DFT results

Compound; Symmetry; Functional; Result
Ca1 Ce1 O8 Pa2; #119; DFT-r2SCAN; "Vzz(Ca) 0.25 ×10²¹ V/m²; asymmetry parameter of the electric field gradient at Ca 0.00; Ca NQCC (absolute value) 0.251 MHz; position of the highest-frequency peak in the calcium NQR spectrum 0.054 MHz; Vzz(Ce) 3.78 ×10²¹ V/m²; asymmetry parameter of the electric field gradient at Ce 0.00"
Ag1 Li1 Np2 O2 Te2; #115; DFT-r2SCAN; formation energy per atom -2.06 eV atom⁻¹